Simulation summary

Crystal & Space group & Case & Functional & Bulk modulus [GPa] & expt. \\
\hline
CdTe & Fm$\bar{3}$m, cubic & on the lattice of MnTe & GGA-PBE & 109 & unstrained CdTe (phase not stated): bulk modulus 44.5 GPa (4 K, adiabatic) \\
Co3Pd5Ni2 & P3m1 & - & EAM (force field) & 169 & - \\
ordered Zr$_{0.5}$Hf$_{0.5}$O$_{2}$ & I$\bar{4}$m2, tetragonal & - & MACE-MPA-0 (machine-learned potential) & 160 & - \\
Sn$_{2}$Li$_{7}$ & Cmmm, orthorhombic & - & r²SCAN+SOC & 29 & - \\